Calculations on a neutral Ba vacancy in Ba2Pd4ZnIn3 (C222) (30-atom cell) with DFT-r2SCAN yield a density of states within about 0.4 eV of the Fermi level of 0.466 states/eV per atom.

With BEEF-vdW, we obtain for a neutral H interstitial (Hᵢ) in Ca₃Pd₂Ag₇ (C2/m, #12) (periodic cell with 36 atoms) a density of states within about 0.4 eV of the Fermi level of 0.400 states/eV per atom.

Calculations on ZrNiGe half-Heusler(110) surface (slab thickness = 4.1 Å) with DFT-HSE06 yield an ionization energy of 4.06 eV.

With DFT (LDA), we obtain for a neutral Zr antisite on the Sc site (Zr_{Sc}) in ScZrSnC (P-6m2, #187) (32-site supercell, all Δμ = 0 relative to the elemental phases) (remark: doubtful: it includes the strain energy of another functional's geometry) a formation energy of -0.35 eV.

With DFT (LDA), we obtain for a sheet of Ta2MoS5Se (Cm) (2 layers) a density of states within about 0.2 eV of the Fermi level of 0.619 states/eV per atom.

With DFT-PBEsol, we obtain for W substituting for Ta in CaTaNO2 (I4/mcm) (1 in 8) (remark: doubtful) a net spin moment of the cell of 0.314 μB and a largest spin moment on one atom of 0.065 μB.

Calculations on Cs₂CaF₄(001) surface (I4/mmm, #139) (slab thickness = 22.1 Å) with DFT (LDA) yield an electron affinity of 0.75 eV.

With N12, we obtain for Ge replacing Sn (Ge_{Sn}) (6-fold site) in SrSn₂Te₃ (Pmc2₁, #26) (1 of 8 replaced) (remark: doubtful: it includes the strain energy of another functional's geometry) a substitution energy of 0.44 eV.

With DFT-r2SCAN, we obtain for I replacing Te (I_{Te}) (site 1 of 2) in BaIn₂Te₄ (Cccm, #66) (1 of 16 replaced) a lattice constant a of 7.275 Å, a lattice constant b of 12.23 Å, a lattice constant c of 12.35 Å, a mean distance from the doped site to its 2 nearest neighbours of 3.060 Å and a change in volume per atom of 0.518 %.

Calculations on a neutral O interstitial (Oᵢ) in RuRh₇ (Fm-3m, #225) (32-atom cell, Rh-rich growth conditions) with DFT-HSE06 (remark: doubtful: it includes the strain energy of another functional's geometry) yield a formation energy of 0.62 eV.

Calculations on Au₂Al(010) surface (Cmc2₁, #36) (slab thickness = 8.9 Å) with HISS yield a theoretical band gap of 0.00 eV. Measurements on bulk Au2Al (phase not stated) find a band gap of 0 eV (metallic, no gap).

Calculations on Ni₂AuCuSn₄ (P-3m1, #164) with DFT-r2SCAN yield a lattice constant a of 4.070 Å and a lattice constant c of 10.38 Å.